{"compound": "ordered Sn0.2Si0.3Ge0.5", "space_group": "Cm", "method": "AM05", "density of electronic states g(E) within roughly 0.4 eV on either side of the Fermi level [states/eV per atom]": 0.087}
{"compound": "Hf2S2TeSe", "space_group": "P3m1", "system": "neutral Se_{Te} (site 1 of 2), 36-atom cell", "method": "LDA", "remark": "doubtful", "density of electronic states g(E) within roughly 0.4 eV on either side of the Fermi level [states/eV per atom]": 0.157}
{"compound": "NbWMo2S8", "space_group": "Pm", "method": "RPBE", "remark": "doubtful", "density of electronic states g(E) within roughly 0.4 eV on either side of the Fermi level [states/eV per atom]": 0.233}
{"compound": "RhPtO4", "space_group": "Cmmm", "method": "PBE", "density of electronic states g(E) within roughly 0.4 eV on either side of the Fermi level [states/eV per atom]": 0.596}
{"compound": "KHg2", "space_group": "Imma", "system": "neutral v_{K}, 24-atom cell", "method": "PBEsol", "density of electronic states g(E) within roughly 0.4 eV on either side of the Fermi level [states/eV per atom]": 0.465}
{"compound": "beta-Ti3Au", "system": "Ag_{Au}, 1 in 8", "method": "WC", "density of electronic states g(E) within roughly 0.4 eV on either side of the Fermi level [states/eV per atom]": 1.156}
{"compound": "ordered Si0.5Ge0.5", "space_group": "Iba2", "method": "r2SCAN", "density of electronic states g(E) within roughly 0.4 eV on either side of the Fermi level [states/eV per atom]": 0.106}
{"compound": "SrIr2", "space_group": "I4_1/amd", "system": "under -1% of biaxial strain in the (001) plane", "method": "r2SCAN", "density of electronic states g(E) within roughly 0.4 eV on either side of the Fermi level [states/eV per atom]": 0.889}
{"compound": "RuCuAl4", "space_group": "P4/mmm", "method": "r2SCAN", "density of electronic states g(E) within roughly 0.4 eV on either side of the Fermi level [states/eV per atom]": 0.460}
{"compound": "carborundum", "space_group": "P6_3/mmc", "system": "(11-20) surface, 7.1 Å film", "method": "revPBE", "density of electronic states g(E) within roughly 0.4 eV on either side of the Fermi level [states/eV per atom]": 0.206}
{"compound": "TaWTe4", "space_group": "P-6m2", "system": "neutral v_{Te} (next to 3 Ta), 24-atom cell", "method": "rev-vdW-DF2", "remark": "doubtful", "density of electronic states g(E) within roughly 0.4 eV on either side of the Fermi level [states/eV per atom]": 0.386}
{"compound": "TiTaC2", "space_group": "R-3m", "system": "N_{C}, 1 in 14", "method": "SCAN", "density of electronic states g(E) within roughly 0.4 eV on either side of the Fermi level [states/eV per atom]": 0.292}
{"compound": "Mo2ZrTi2N5", "space_group": "C2/m", "method": "RPBE", "density of electronic states g(E) within roughly 0.4 eV on either side of the Fermi level [states/eV per atom]": 0.439}
{"compound": "hcp strontium", "space_group": "P6_3/mmc", "method": "r2SCAN", "remark": "doubtful", "density of electronic states g(E) within roughly 0.4 eV on either side of the Fermi level [states/eV per atom]": 1.326}
{"compound": "Ag2Cr3Se4S2Te", "space_group": "P3", "method": "r2SCAN", "density of electronic states g(E) within roughly 0.4 eV on either side of the Fermi level [states/eV per atom]": 0.327, "spin polarisation of the electronic states near the Fermi level [%]": -23.92, "largest on-site spin moment [μB]": 1.554}
{"compound": "lanthanum titanium trioxide", "space_group": "R-3c", "method": "SCAN", "density of electronic states g(E) within roughly 0.4 eV on either side of the Fermi level [states/eV per atom]": 0.439}